DFT results

Compound  Symmetry  Case  Method  Remark  Result
As1 Ga1  -  Sn_Ga–As_Ga center, charge 0, spin 1/2, about Cs symmetry, nucleus: Ga with 4 As at 2.45 to 2.46 Å, 8.1 Å from the atom with the most spin, mean of 2 alike  PBEsol on HSE06 geometries  the isotropic part lacks core polarization  isotropic ⁶⁹Ga hyperfine coupling a 64.2 MHz; axial ⁶⁹Ga hyperfine coupling b (A∥ = a + 2b) 0.76 MHz
CoCl adsorbed on the CH3-precovered (6.8 nm⁻²), Co/Si-terminated CoSi(100) surface  -  surface cell area 1.17 nm²  rev-vdW-DF2  the layer rearranges into a higher form than its reference, and a lower one may exist  net Bader charge on the adsorbate -0.44 e; work function change on adsorption 0.11 eV; highest harmonic wavenumber of the adsorbate 336 cm-1
amorphous 1:4:1 indium-gallium-zinc oxide  -  O atom (bonded to 1 In and 2 Ga at 1.87 to 2.13 Å), sample 5, generated by quenching, no defect introduced  r2SCAN with semicore states  such values missed their lab check; a learned potential made the glass  quadrupole coupling C_Q of ¹⁷O 5.84 MHz
amorphous Si2N2O with surface concentrations [NH2] = 1.7 nm⁻², [OH] = 3.4 nm⁻² and [NH] = 3.4 nm⁻²  -  etch step (*NH)(*O)SiF2 + HF(g) + HF(g) → (*NH)SiF3 + *OH + HF(g) (HF breaking the Si-O back bond, with a second HF as the proton's relay; once the site has reacted with 1 HF), Si with initial-state bonds to F at 1.58 and 1.60 Å, to O at 1.62 Å and to N at 1.68 Å, 1.62 Å bond cleaving, in a 1.18 nm² cell  RPBE//r2SCAN+rVV10  r2SCAN+rVV10 missed its lab check on barriers; a higher saddle may lie on the way; its edge-sharing tetrahedra may be unusually reactive; one patch of a glass that a learned potential made; one site of one small amorphous model; the saddle covers only a later part of the step; the surface is metastable, as it has a lower form  transition-state energy (relative to the separated reactants) 0.90 eV
Al1 N1  -  N_i–Ge_Al center, charge -1, spin 1/2, about Cs symmetry, nucleus: Ge with 4 N at 1.79 to 2.03 Å, part of the defect and with the most spin  HSE06  this charge is never the stable one  quadrupole coupling eQVzz/h of ⁷³Ge 78.7 MHz; field-gradient asymmetry η 0.15; net spin on the atom (in its Voronoi cell) 0.317 electrons; net s spin on the atom (in its PAW sphere) 0.110 electrons; net p spin on the atom (in its PAW sphere) 0.090 electrons; net d spin on the atom (in its PAW sphere) 0.019 electrons
bare cubic TaN(100), distorted  -  surface Ta atom (bonded to 5 N, and to O of the adsorbate; 0.1 Å below the adsorbate-free surface's top heavy atom; one of 4 alike) beside intact adsorbed RuO4, coverage 0.65 per nm²  RPBE ΔSCF on r2SCAN+rVV10 geometries  its lab check passed, but had no case like this; the thin slab distorts; the surface is metastable, as it has a lower form; partly dissociated, with a bond stretched by over 18%; may be in another magnetic state; the slab is probably too thin, so it may be 0.4 eV off; a bond of the surface opens  core-level Ta 4f7/2 binding-energy shift (relative to the substrate's own line) 0.34 eV
amorphous indium gallium oxide with an atomic In:Ga ratio of 1:2  -  O atom (neighbours Ga at 1.85 Å (which has 4 O), Ga at 1.87 Å (4 O), In at 2.28 Å (6 O); 2.34 Å from the defect) at an O vacancy holding one H (charge +1; as H on metal; the missing O was bonded to 1 In and 2 Ga; nearest metals Ga at 1.9 Å, In at 2.3 Å, Ga at 2.5 Å, Ga at 2.8 Å and Ga at 3.5 Å)  LAK ΔSCF on r2SCAN geometries  not checked against measurements; a learned potential made the glass; without the cell's charged background, about 0.2 eV higher per unit of positive charge  core-level O 1s binding-energy shift (relative to its element's mean in the defect-free film) 0.09 eV
aqueous cleavage of the Si-O bond of Si(CH3)(OH)2-OSiH3 (a cluster model of a low-k organosilicate) by water (helped by acetic acid)  -  microsolvated by 3 extra waters, 1 mol/L etchant, associative route  PBE0-D3(BJ)/SMD//B3LYP-D4  this method missed its lab check; the change with temperature is unreliable  log10 of the Eyring rate per bond in s⁻¹ (80 °C, 1 mol/L of etchant) -1.8
alpha-Al2O3  #167  Zr_Al–Ge_Al center, charge -1, spin 1/2, about C3 symmetry, nucleus: Al with 6 O at 1.85 to 1.98 Å, 4.75 Å from the atom with the most spin, mean of 3 alike  DD-PBE0 on HSE06 geometries  -  quadrupole coupling eQVzz/h of ²⁷Al 2.34 MHz; net spin on the atom (in its Voronoi cell) 0.001 electrons
Pt2 Si1  #139  rearranged defect that started as C on the Pt site  GGA-PBEsol  not checked against measurements; a host atom left its site as it relaxed  formation energy relative to that of C's most stable site (extreme Pt-rich limit, where a native defect costs no energy) 1.80 eV; formation energy relative to that of C's most stable site (extreme Si-rich limit, where a native defect costs no energy) 0.00 eV; formation energy relative to that of C's most stable site (chemical potentials midway between their two extremes) 0.00 eV
CdF2 in its bulk form  Fm-3m  etch reaction CdF2(s) + 2 NH3(g) → CdF2(NH3)2(g)  ωB97M-V//r2SCAN+rVV10  only r2SCAN+rVV10 has a lab check's verdict  overall reaction energy per atom removed 1.64 eV
surface reaction HCOOH(ads) → CHOH(ads) + O(ads) on Cp-covered Rh(111) (1.3 Cp nm⁻²)  -  surface cell area 1.57 nm²  RPBE//rev-vdW-DF2  -  activation barrier from the adsorbed reactant 1.24 eV; reverse activation barrier from the separately adsorbed products 0.77 eV
clean p(2×2)-reconstructed Si0.5Ge0.5(100) surface with asymmetric dimers  -  Zn atom (in C2H5Zn; bonded to C, and to Ge of the surface) of reacted ZnEt2 (split into C2H5Zn (on Ge) and C2H5 (on Si)), areal coverage of 0.82 per square nanometer  HSE06 ΔSCF on r2SCAN+rVV10 geometries  its lab check passed, but had no case like this; one random arrangement of the alloy; its calibration, in a metal, may not carry over; other products may be lower  core-level Zn 2p3/2 binding energy (from the vacuum level of the adsorbate-free surface, calibrated to one measured line) 1027.49 eV
monoclinic HfO2  -  N_i–Ti_Hf center, total magnetic moment 1 μB for q = -2 and 0 μB for q = -3, metastable configuration at q = -2  HSE06  one charge is never the lowest (negative U); the same atoms are lower as another defect  mass-weighted displacement ΔQ between the charge states (-2/-3) 5.70 amu^½ Å; largest displacement of an atom between the charge states (-2/-3) 0.39 Å
α-quartz SiO2(0001) with 9.7 geminal silanols/nm² and 2.8 added HF/nm²  -  one impact of a neutral 25 eV Ar atom, incident along the normal, on a line that passes 1.49 Å from H 2.4 Å above the top and 1.65 Å from O 1.6 Å above the top, slab at 0 K  r2SCAN molecular dynamics  not checked against measurements; one trajectory, not a mean  exit angle of the H2O (loose before the impact) ejected from the front (from the normal, the lower of its 2 distinct values) 41 degrees; exit angle of the H2O (loose before the impact) ejected from the front (from the normal, the higher of its 2 distinct values) 58 degrees; exit angle of the reflected Ar (from the normal) 45 degrees; scattering angle of the reflected Ar (from its incident direction) 135 degrees
Si2 Ta1  #180  C40 phase, under uniaxial tensile stress along [0001]  r²SCAN  -  strain energy (at 15% tensile strain) 283.8 meV/atom